GGA-PBEsol run on TaVW₄ (space group P4/mmm, No. 123), neutral Ta-on-W antisite defect (Ta_W) (next to 4 Ta, 1 V and 9 W), 24-atom supercell finished: density of states within about 0.4 eV of the Fermi level = 0.533 states/eV per atom
rev-vdW-DF2 run on Bi₃Te₄ (space group R-3m, No. 166), ultrathin sheet, 1 monolayer finished: density of states within about 0.2 eV of the Fermi level = 0.484 states/eV per atom
SevenNet-0 (machine-learned potential) run on Ti3Cu4 (space group I4/mmm), Cd substituting for Ti (10-fold site), 1 in 15 finished: substitution energy = 0.66 eV
MS1 run on α-Cr, (3 1 1) face, 4.7 Å thick layer (remark: doubtful) finished: work function = 3.90 eV; vs measured: Cr (Im-3m): work function 4.6 eV (clean surface)
r²SCAN run on ZrGaSe (space group P4/nmm, No. 129), (1 0 0) face, 3.7 Å thick layer finished: mean distance to the nearest neighbour = 2.526 Å, distance between the film's outermost nuclei = 3.408 Å, shortest distance between two atoms = 2.374 Å
r²SCAN run on Au₂Al (space group Pnma, No. 62), (1 0 0) face, 10.2 Å thick layer finished: work function = 4.66 eV
r²SCAN run on Ta2MoGe2Si4 (space group C2), (001) surface, 13.2 Å film finished: density of states within about 0.2 eV of the Fermi level = 0.556 states/eV per atom
r²SCAN run on inverse perovskite Ba3PbO (space group Pm-3m), Sb substituting for Pb, 1 in 7 finished: lattice constant a = 5.475 Å, mean distance from the doped site to its 12 nearest neighbours = 3.883 Å, change in volume per atom = -0.581 %
GGA-PBEsol run on Mn₃ZnC₂ (space group P6₃/mmc, No. 194) finished: density of states within about 0.4 eV of the Fermi level = 0.584 states/eV per atom, spin polarisation near the Fermi level = -13.36 %, largest spin moment on one atom = 1.906 μB
PBEsol+D3(BJ) run on InGaSSe₂ (space group R3m, No. 160) finished: calculated smallest direct gap = 0.442 eV
r2SCAN+D3(BJ) run on HfZrVTe₂Se₄ (space group P1, No. 1) finished: calculated band gap = 0.00 eV
HSE run on AuAg₂SiSe₄ (space group I-42m, No. 121), (1 0 0) face, 5.8 Å thick layer finished: work function = 6.17 eV
GGA-PBEsol run on TiRh₆Al₅ (space group Cmmm, No. 65) finished: volume = 13.4 Å³/atom
vdW-DF run on 2H-BaNiO₃ (space group P6₃/mmc, No. 194), Ni-site Cd (CdNi), 1 out of 6 (remark: doubtful: it includes the strain energy of another functional's geometry) finished: substitution energy = 2.95 eV
GGA-PBEsol run on Fe₅Ni₆Ge (space group Immm, No. 71) finished: energy of formation = -0.11 eV/atom
r²SCAN run on CoPdNi₂Te₆ (space group R3, No. 146) (remark: doubtful: it relaxed to a cell whose proportions differ from the given one's by over 8%) finished: density of states within about 0.4 eV of the Fermi level = 0.599 states/eV per atom